Calculated properties

## a-InGaZnO4 (low density, 5.24 g/cc), O atom (bonded to 1 In and 2 Ga; 3.28 Å from the defect) at interstitial H (charge -1; as a hydroxyl; nearest metals Ga at 2.5 Å, In at 2.6 Å, In at 2.9 Å, Ga at 2.9 Å and In at 3.0 Å)
HSE06 on r2SCAN geometries results
remark: such values missed their lab check; a learned potential made the glass; metals trap two of the electrons, and in HSE06 such forms are almost never as stable as charge +1; includes a lasting rearrangement of the glass
C_Q (e²qQ/h) of ¹⁷O: 5.19 MHz